Calculated properties

r2SCAN predicts that LiPuO3 (space group Pnma) has a Pu local moment of 2.75 Bohr magnetons.
r2SCAN predicts that LaNi2Si3 (space group I4/mmm) has a volume-normalized absorption cross section of a small nanosphere in water (400–700 nm) of 15 μm²/μm³ and a volume-normalized absorption cross section of a small nanosphere in water (700–1350 nm) of 7.9 μm²/μm³.
r2SCAN predicts that Y2Pd5Ga4 (space group Fmmm) has a bare conduction-electron plasma energy Ep of 3.71 eV, a lowest of the three principal unscreened plasma energies of 2.93 eV, a lowest volume plasmon energy Ep of 13.04 eV, a plasmonic quality factor −ε1/ε2 at 633 nm of 0.47, a percentage of solar radiation absorbed by an opaque slab of 40 % and a luminous transmittance T_lum for a 10 nm thin film of 41 %.
r2SCAN predicts that LaPt3Ge (space group P4mm) has a real part of the dielectric function at 633 nm of -6.6 and an ε2 at 633 nm of 19.
r2SCAN predicts that PdRh3Te6 (space group R3) has a K0 of 98 GPa.
r2SCAN gives La2Pt2Zn (space group P4/mbm) a spectral extent of optical hyperbolicity of 0.00 eV and a ⟨ε2^inter⟩ (800–2500 nm) of 34.
r2SCAN+rVV10 gives Rb2TlGeBr5 (space group Cmc21) a Tl-site Vzz of 8.75 ×10²¹ V/m², an EFG asymmetry parameter η at the Tl site of 0.19, a Ge-site Vzz of -4.78 ×10²¹ V/m², an EFG asymmetry parameter η at the Ge site of 0.54, a Ge quadrupolar coupling constant CQ (absolute value) of 22.7 MHz and a highest ν_NQR(Ge) of 3.69 MHz.
r2SCAN+rVV10 gives C23H24Cl2CoN5O2P (space group P1) a magnetic moment per atom of 0.05 μB per atom.
r2SCAN gives Y4Ta2In3C3 (space group C2/c) an yttrium 4d density of states at the Fermi energy per eV per yttrium atom of 0.45, a tantalum 5d density of states at the Fermi energy per eV per tantalum atom of 0.57, an indium 5s density of states at the Fermi energy per eV per indium atom of 0.040, an indium 5p density of states at the Fermi energy per eV per indium atom of 0.24 and a carbon 2p density of states at the Fermi energy per eV per carbon atom of 0.098.
r2SCAN+rVV10 gives BiSc4Te3 (space group I4/mmm) an occupation n_5s per Te atom of 1.7, a DOS-weighted average of E − EF over occupied Te 5s states of -12.92 eV, an occupation n_5p per Te atom of 4.7 and a DOS-weighted average of E − EF over occupied Te 5p states of -4.63 eV.
r2SCAN predicts that Cs3CaV2O8 (space group C2/m) has a formation enthalpy of -2.50 eV atom⁻¹.
r2SCAN predicts that HfMnRuAl (space group F-43m) has a nearest-neighbour bond length d(Hf–Mn) of 2.73 Å, a nearest-neighbour bond length d(Hf–Ru) of 2.73 Å and a nearest-neighbour bond length d(Mn–Al) of 2.73 Å.
r2SCAN shifted to the HSE06 gap gives LiPuS2 (space group R-3m) a long-wavelength refractive index of 2.49, a high-frequency dielectric constant of 6.22, an index of refraction at 589 nm of 3.01, an optical anisotropy Δn in the long-wavelength limit of 0.354, a Δn at 589 nm of 0.799 and a photon energy at which the direct absorption coefficient reaches 1 μm⁻¹ of 2.13 eV.
r2SCAN gives NH4NaLi2(SO4)2 (space group C2) a CBM effective mass of 0.61 m₀.
r2SCAN+rVV10 predicts that SrAgBi2 (space group P4/nmm) has a calculated energy band gap of 0.00 eV.
r2SCAN gives Cr2P (space group Pnma) a formation enthalpy of -0.38 eV atom⁻¹.
r2SCAN predicts that Al3O3(PO4) (space group R3m) has a calculated energy band gap of 6.28 eV.
r2SCAN gives CaCu2Ga5 (space group Immm) a density of states at the Fermi energy of 0.26 per eV per atom.
r2SCAN+rVV10 predicts that Rb3BAs2 (space group C2/c) has a calculated energy band gap of 1.81 eV.
r2SCAN+rVV10 predicts that CuClF2 (space group P-1) has a Cu local moment of 0.76 Bohr magnetons.
r2SCAN predicts that Rh3Si4 (space group Pnma) has a ⟨q_Bader⟩(Rh) of -1.06 e and a ⟨q_Bader⟩(Si) of 0.80 e.
r2SCAN predicts that ErPtAs (space group P63/mmc) has a real part of the dielectric function at 633 nm of 2.5 and an ε2 at 633 nm of 14.
r2SCAN+rVV10 predicts that BaAu2GeSe4 (space group I222) has a ⟨q_Bader⟩(Ba) of 1.53 e, a ⟨q_Bader⟩(Au) of -0.04 e, a ⟨q_Bader⟩(Ge) of 1.01 e and a ⟨q_Bader⟩(Se) of -0.61 e.
r2SCAN gives Mg4NiCu (space group P6222) an occupation n_3d per Ni atom of 9.2, a DOS-weighted average of E − EF over occupied Ni 3d states of -1.49 eV, an occupation n_3d per Cu atom of 9.8 and a DOS-weighted average of E − EF over occupied Cu 3d states of -3.34 eV.
HSE06 gives NpOBr2 (space group Cm) a calculated smallest direct gap of 2.62 eV.
r2SCAN+rVV10 gives C4H8ClN5 (space group P-1) a mean atoms-in-molecules (AIM) basin volume for C of 6.2 Å3, a mean atoms-in-molecules (AIM) basin volume for H of 4.0 Å3, a mean atoms-in-molecules (AIM) basin volume for N of 15.2 Å3 and a mean atoms-in-molecules (AIM) basin volume for Cl of 35.5 Å3.
r2SCAN shifted to the HSE06 gap predicts that Sr2ZnRhO6 (space group R-3) has an ordinary index no at 589 nm (E ⊥ c) of 2.25 and a real part of the refractive index for E ∥ c at 589 nm of 1.95.
r2SCAN predicts that Ba6Cu2In (space group Immm) has a ⟨q_Bader⟩(Ba) of 0.80 e, a ⟨q_Bader⟩(Cu) of -1.24 e and a ⟨q_Bader⟩(In) of -2.04 e.
r2SCAN gives Fr2CdSn (space group Cmcm) a calculated energy band gap of 0.42 eV.
r2SCAN gives SrAg2F6 (space group Cmcm) a ∂Eg/∂p of 14.0 meV/GPa, a calculated band-gap deformation potential dE_g/d ln V of -0.51 eV, a calculated slope of the minimum direct gap vs. ln(V/V0) of -0.41 eV, a fractional change in magnetic moment per fractional change in volume of 0.07 and a bulk modulus of elasticity of 36.4 GPa.
r2SCAN predicts that V6Ga2C (space group I4/mmm) has a volume-normalized absorption cross section of a small nanosphere in water (400–700 nm) of 11 μm²/μm³ and a volume-normalized absorption cross section of a small nanosphere in water (700–1350 nm) of 3.8 μm²/μm³.
GW (G0W0 from r2SCAN) predicts that Na2GeO3 (space group Cmc21) has a calculated energy band gap of 6.33 eV.